When AuCd-type MoPt (+3.6% shear strain between [010] and [001]) is calculated with PET-OMAD-S (machine-learned potential), the E<sub>strain</sub> is 8.569 meV atom⁻¹ and the τ is 5.088 GPa.
We ran GFN1-xTB (tight binding) on ordered PbSe<sub>0.5</sub>Te<sub>0.5</sub> (space group Pmm2) (+2.4% uniaxial strain along [010]) and found that its E<sub>strain</sub> is 11.99 meV atom⁻¹ and its uniaxial tensile stress (negative in compression) is 5.481 GPa.
We ran PBEsol on Sc<sub>2</sub>GaN<sub>3</sub> (space group I4/mmm) (+2% biaxial strain in the (001) plane) and found that its E<sub>strain</sub> is 9.028 meV atom⁻¹ and its mean in-plane stress σ<sub>∥</sub> (positive = tensile) is 6.696 GPa.
When LaYCu<sub>2</sub>S<sub>4</sub> (space group P-3m1) (+1.5% biaxial strain in the (11-20) plane) is calculated with optB88-vdW, the E<sub>strain</sub> is 4.355 meV atom⁻¹ and the mean in-plane stress σ<sub>∥</sub> (positive = tensile) is 1.657 GPa.
When ordered Ca<sub>0.25</sub>Sr<sub>0.75</sub>S (space group P4/mmm) (+3% biaxial strain in the (100) plane) is calculated with r²SCAN, the E<sub>strain</sub> is 15.83 meV atom⁻¹ and the mean in-plane stress σ<sub>∥</sub> (positive = tensile) is 3.050 GPa.
We ran PET-OMAD-S (machine-learned potential) on Hf<sub>2</sub>V<sub>3</sub>Pt (space group R-3m) (+1.5% uniaxial strain along [0001], other dimensions held) and found that its E<sub>strain</sub> is 3.066 meV atom⁻¹ and its uniaxial tensile stress (negative in compression) is 4.129 GPa.
We ran PET-OMat-S (machine-learned potential) on GaAlN2 (space group R3m) (-1% biaxial strain in the (10-10) plane) and found that its E<sub>strain</sub> is 2.745 meV atom⁻¹ and its mean in-plane stress σ<sub>∥</sub> (positive = tensile) is -3.965 GPa.
When cesium hexafluoroaurate (space group R-3m) (+0.5% biaxial strain in the (0001) plane) is calculated with PBEsol+D3(BJ), the E<sub>strain</sub> is -0.111 meV atom⁻¹ and the mean in-plane stress σ<sub>∥</sub> (positive = tensile) is 0.224 GPa.
We ran r²SCAN on Hf<sub>2</sub>GaN (space group P6<sub>3</sub>/mmc) (+1.5% uniaxial strain along [1-100], other dimensions held) and found that its E<sub>strain</sub> is 3.278 meV atom⁻¹ and its uniaxial tensile stress (negative in compression) is 4.504 GPa.
When rock-salt indium(III) nitride (+1.5% uniaxial strain along [110]) is calculated with SevenNet-l3i5 (machine-learned potential), the E<sub>strain</sub> is 1.937 meV atom⁻¹ and the uniaxial tensile stress (negative in compression) is 3.137 GPa.
We ran rev-vdW-DF2 on AlBN2 (space group Pm) (+1.5% biaxial strain in the (100) plane, other dimensions held) and found that its E<sub>strain</sub> is 6.785 meV atom⁻¹ and its mean in-plane stress σ<sub>∥</sub> (positive = tensile) is 7.475 GPa.
We ran TM on ordered Sc<sub>0.5</sub>Ga<sub>0.5</sub>N (space group R-3m) (+1% uniaxial strain along [0001]) and found that its E<sub>strain</sub> is 1.175 meV atom⁻¹ and its uniaxial tensile stress (negative in compression) is 3.986 GPa.